First-principles data

Q: What does r2SCAN meta-GGA give for tetragonal Zr3Fe2Co (space group P4/mmm)?
A: The ⟨V_Bader⟩(Zr) is 14.5 Å3, the ⟨V_Bader⟩(Fe) is 18.3 Å3 and the ⟨V_Bader⟩(Co) is 18.5 Å3.

Q: What does r2SCAN meta-GGA give for orthorhombic TiV2B (space group Cmcm)?
A: The g(EF) is 0.84 per eV per atom.

Q: What does r2SCAN shifted to the HSE06 gap give for tetragonal CuPO4 (space group I-4)?
A: The refractive index for 589 nm light polarised normal to the c axis is 3.48 and the n (E ∥ c, λ = 589 nm) is 2.95.

Task: estimate the r2SCAN meta-GGA result for cubic K5Pb24 (space group I-43m).
Answer: g(EF) 0.21 per eV per atom

Task: estimate the r2SCAN meta-GGA result for trigonal Li3CeBi2 (space group P-3m1).
Answer: calculated minimum vertical gap between the valence and conduction bands 0.78 eV and calculated fundamental gap including spin–orbit effects 0.29 eV

Task: estimate the r2SCAN+rVV10 result for orthorhombic FrYMnTe3 (space group Cmcm).
Answer: total magnetic moment per atom 0.00 μB per atom

Task: estimate the r2SCAN shifted to the HSE06 gap with spin–orbit coupling result for rhombohedral K3TaPoSe3 (space group R3m).
Answer: n(0) 2.24, optical permittivity ε_opt 5.04, RI at 589 nm 2.55, double refraction at long wavelengths 0.058, double refraction for 589 nm light 0.183 and energy at which direct absorption first reaches 1 per micrometre 2.22 eV

Q: What does r2SCAN meta-GGA give for Mg2RhAu (space group P4/mmm)?
A: The ⟨V_Bader⟩(Mg) is 5.3 Å3, the ⟨V_Bader⟩(Rh) is 25.7 Å3 and the ⟨V_Bader⟩(Au) is 27.3 Å3.